crystal & symmetry & case & method & remark & substitutional energy [eV] \\
\hline
NbSe2 & P6_3/mmc, no. 194 & Ir_Nb (site 2 of 2), 1 in 12 & HSE06+D3(BJ) & doubtful: it includes the strain energy of another functional's geometry & 1.98 \\
Pd3Bi3Sb & R-3, no. 148 & Pb_Bi, 1 in 12 & PET-OMat-S (machine-learned potential) & - & 0.01 \\
CoSn2 & I4/mcm, no. 140 & Ni_Co, 1 in 8 & SevenNet-0 (machine-learned potential) & - & -0.20 \\
Au2Ag3 & I4/mmm, no. 139 & Ni_Ag (next to 4 Ag and 8 Au), 1 in 15 & vdW-DF-cx & doubtful: it includes the strain energy of another functional's geometry & 0.73 \\
NbPd5Zn & P4/mmm & Al substituting for Zn, 1 in 4 & DFT-HSE06 & - & -1.36 \\
Ir7Al & Fm-3m, no. 225 & Zn_Al, 1 in 4 & mBEEF & doubtful: it includes the strain energy of another functional's geometry & 1.91 \\
Sr2Ag3Zn & Fmmm, no. 69 & Hf_Sr (next to 8 Ag and 4 Zn), 1 in 12 & MACE-MPA-0 (machine-learned potential) & - & 1.86 \\
IrPtNi4Al6 & P1, no. 1 & Hg_Al (site 4 of 6), 1 in 18 & PET-OMAD-S (machine-learned potential) & - & 2.01 \\
Pt5Al & Cmmm, no. 65 & Au_Pt (site 1 of 3), 1 in 30 & rev-vdW-DF2 & doubtful: it includes the strain energy of another functional's geometry & 0.54 \\
V2MoAl & P42/mmc & Ta substituting for Mo, 1 in 8 & r²SCAN+rVV10 & - & 0.41 \\
Sc3Au2Ga4 & C2/m, no. 12 & Si_Ga (next to 1 Au and 2 Ga), 1 in 16 & DFT-HSE06 & - & 0.27 \\
Mg4RhGa & I4/mcm, no. 140 & Zn_Ga, 1 in 4 & DFT-PBEsol & doubtful & 0.32 \\
NaSe2 & I-42d, no. 122 & Te_Se (4-fold site), 1 in 32 & DFT-HSE06 & doubtful: it includes the strain energy of another functional's geometry & 0.27 \\
ZrIr3B4 & P6_3/m, no. 176 & O_B (6-fold site), 1 in 16 & DFT-PBEsol & - & 0.56 \\
Y2NO & R-3m, no. 166 & Cl_N, 1 in 7 & MS-PBEl & doubtful: it includes the strain energy of another functional's geometry & 3.06 \\
Ti5Nb3CN7 & Cm & Bi substituting for Ti (site 3 of 4), 1 in 10 & PET-MAD-S 1.6 (machine-learned potential) & - & 8.05 \\
Ca2PtAu & Fm-3m, no. 225 & Y_Ca, 1 in 16 & DFT-r2SCAN & - & -0.47 \\
red lead (Pb3O4) & - & Sb_Pb (6-fold site), 1 in 12 & DFT-PBEsol & - & -1.56 \\
V6FeIr & Pm-3, no. 200 & Al_Fe, 1 in 4 & DFT-PBEsol & - & 0.18 \\
BeZn3Se4 & R3m, no. 160 & Sb_Se (site 4 of 4), 1 in 16 & DFT-r2SCAN & - & 2.89 \\
HfTiGe2O8 & Pm & S substituting for O (site 7 of 8), 1 in 32 & DFT-HSE06 & doubtful: the cells may differ in a second way, such as a distortion that only some of them made, so their differences needn't come from the stated change & 2.72 \\
rutile GeO2 & P42/mnm & Be substituting for Ge, 1 in 8 & PET-OMat-S+D3(BJ) (machine-learned potential) & - & 2.88 \\
Zr2PdNiCu2Ga2 & P-4m2, no. 115 & Zn_Ga, 1 in 8 & DFT-r2SCAN & - & 0.55 \\
Ca2Ag4Al5 & Fmmm, no. 69 & Cd_Al (site 3 of 3), 1 in 15 & PET-OMat-S (machine-learned potential) & - & 0.07 \\
Ca2SnO4 & Pbam & Na substituting for Sn, 1 in 4 & DFT-PBEsol & - & 6.85 \\
ordered Mg0.125Zn0.875S0.625Te0.375 & Cm, no. 8 & Al_Zn (site 4 of 7), 1 in 14 & DFT (LDA) & - & 0.72 \\
TaW3Se5Te3 & P3m1, no. 156 & Cl_Se (site 1 of 5), 1 in 15 & PET-OMAD-S (machine-learned potential) & doubtful: it includes the strain energy of another functional's geometry & 0.59 \\
La4InGe & P2_1/m, no. 11 & K_La (next to 2 Ge and 1 In), 1 in 16 & DFT-r2SCAN & - & 1.44 \\
NaCl-type InAs & - & Te_As, 1 in 16 & mBEEF & doubtful: it includes the strain energy of another functional's geometry & -0.48 \\
zinc-blende CdS & F-43m & C substituting for S, 1 in 16 & OFR2 & doubtful: it includes the strain energy of another functional's geometry & 6.25 \\
Ta5NbC3 & P3m1 & Mo substituting for Ta (site 4 of 5), 1 in 20 & DFT-PBEsol & - & 0.74 \\
CaSc2Pt3 & P4/mmm & Ni substituting for Pt (14-fold site), 1 in 12 & DFT-r2SCAN & - & 1.71 \\